Simulation summary

m-hafnium(IV) oxide, nitrogen-sulfur pair (N<sub>O</sub>–S<sub>O</sub>); HSE06 (remark: a level of N_O–S_O may be missing); binding energy (positive if they attract) (N_O(-1) + S_O(+2) → N_O–S_O(+1)): 1.91 eV; binding energy (positive if they attract) (N_O(-1) + S_O(0) → N_O–S_O(-1)): 0.13 eV